Nb3Mo (No. 225), vanadium dopant on a Mo site, 1/8 substitution | GGA-PBEsol | ΔE_sub 0.44 eV
stannite Cu2ZnSnS4, Ti dopant on a Sn site (TiSn), 1/5 substitution | r²SCAN | ΔE_sub -2.66 eV
V3Mo3Si2 (No. 155), Al dopant on a Si site (Al_{Si}), 1/8 substitution | r²SCAN | ΔE_sub 0.95 eV
ZrSn3Se8 (P2/m), In substituting for Sn (site 1 of 2), 1 in 9 | HSE06+D3(BJ) (remark: doubtful: it includes the strain energy of another functional's geometry) | ΔE_sub 0.62 eV
Ta2As3P (No. 12), Sb dopant on an As site (SbAs) (8-fold site), 1/18 substitution | PET-OMAD-S (machine-learned potential) | ΔE_sub 0.83 eV
full-Heusler MnRu2Sb, Sc dopant on a Mn site (ScMn), 1/8 substitution | PET-OMat-S (machine-learned potential) | ΔE_sub -1.83 eV
B1 Rb1 S3 (P2₁/c), substitutional K impurity at the Rb site, substituted fraction x = 1/8 | SevenNet-0 (machine-learned potential) | ΔE_sub 0.08 eV
Ag2Ga2SeTe3 (No. 5), P dopant on a Te site (PTe) (site 2 of 2), 1/12 substitution | optB86b-vdW (remark: doubtful: it includes the strain energy of another functional's geometry) | ΔE_sub 0.74 eV
Hf2ZrSnSe8 (No. 10), Cl dopant on a Se site (ClSe) (site 2 of 4), 1/16 substitution | rVV10 | ΔE_sub -1.56 eV
Li2ThAs2 (P-3m1), Se substituting for As, 1 in 18 | SOGGA11 (remark: doubtful: it includes the strain energy of another functional's geometry) | ΔE_sub -0.54 eV
InSiTe3 (P-31m), Lu substituting for In, 1 in 6 | r²SCAN+D3(BJ) | ΔE_sub -2.71 eV
GeSi7 (R-3m), Sb substituting for Si (next to 6 Si), 1 in 28 | PET-OMat-S (machine-learned potential) | ΔE_sub 0.44 eV